DFT results

PBE+D3(BJ) run on orthorhombic As, +3% uniaxial strain along [001], other dimensions held finished: average nearest-neighbor distance ⟨dNN⟩ = 2.490 Å, shortest As–X distance (X in the first shell) = 2.490 Å, distance from arsenic to the furthest atom in its first coordination sphere = 2.516 Å
LDA run on Al2BiPO8 (P222) (remark: doubtful: it includes the strain energy of another functional's geometry) finished: formation energy from the elements = -1.88 eV per atom